First-principles data

HfZr₂Si₃O₁₂ [Fddd] / PBE0 / magnetization M 0.00 Bohr magnetons per atom
europium yttrium telluride EuY₂Te₄ [R3̄m] / GGA-PBE / magnetization M 1.00 Bohr magnetons per atom
palladium mercury germanide Pd₂HgGe [Cmcm] / r²SCAN / magnetization M 0.00 Bohr magnetons per atom
BaHgAsF [P4/nmm] / r²SCAN / magnetization M 0.00 Bohr magnetons per atom
As₂Se₃ [R3̄m] / r2SCAN+rVV10 / magnetization M 0.00 Bohr magnetons per atom
lithium bismuth iron oxide Li₂BiFe₃O₈ [R3̄m] / r2SCAN+U / magnetization M 0.00 Bohr magnetons per atom
intermetallic Pd₂Cu [I4/mmm] / r²SCAN / magnetization M 0.00 Bohr magnetons per atom
intermetallic LuMnGa [P6̄2m] / r²SCAN / magnetization M 0.00 Bohr magnetons per atom